A bismuth-for-silicon substitution in Co4Ge3Si [R3] (1 in every 4 substituted) was studied in DFT-LDA (remark: doubtful: it includes the strain energy of another functional's geometry), where its energy of substitution equals 3.62 eV.

Within DFT (PBEsol), a selenium-for-nitrogen substitution (next to 4 Ga) in Ga4InN5 [I-4] (1 in every 15 substituted) is found to have an energy of substitution of 2.21 eV.

Within MACE-MPA-0 (machine-learned potential), a nickel-for-rhodium substitution in Al4IrRh [I4/mmm] (1 in every 4 substituted) is found to have an energy of substitution of 0.90 eV.

A bismuth-for-tungsten substitution (site 2 of 2) in MoS8VW2 [Pmm2] (1 in every 4 substituted) was studied in PBE+D3(BJ), where its energy of substitution equals 5.18 eV.